Calculated properties

r2SCAN gives CaZrMn4Si4 [P4/mmm] a bulk elastic modulus of 128 GPa.
r2SCAN predicts that Dy2Co3Si5 [C2/c] has a total magnetization excluding 4f moments of 0.00 μB per formula unit.
r2SCAN predicts that ScNiRu2B [P4/mmm] has a net spin moment of 0.0 μ_B/atom.
r2SCAN+rVV10 predicts that C22H38O6 [P1] has a mean atomic volume of 8 Å^3/atom.
r2SCAN+rVV10 gives C11H9F2N3O [P-1] a principal EFG component V_zz at the O site of -17.7 ×10²¹ V/m², a η of the EFG at O of 0.23, an O quadrupolar coupling constant C_Q (absolute value) of 11.0 MHz and a maximum oxygen nuclear quadrupole resonance (NQR) frequency of 3.26 MHz.
r2SCAN+rVV10 gives C12H8Br2S [Pc] a splitting of the top two valence bands of 0.00 eV.
r2SCAN predicts that Sb-121 Moessbauer spectrometry of NaSb5O8 [P-1] has a ⟨δ⟩ relative to InSb of -2.76 mm/s.
r2SCAN gives YZn10Ga2 [Fmmm] (remark: metallic, and in good metals electrons carry most of the heat) a bulk/shear modulus ratio of 2.10, a speed of longitudinal sound waves of 4.43 km s⁻¹, a S-wave velocity V_S of 2.39 km s⁻¹, a mean acoustic wave velocity of 2.67 km s⁻¹, a θ_D of 318 K and a minimum lattice thermal conductivity κ_min of 0.82 W/mK.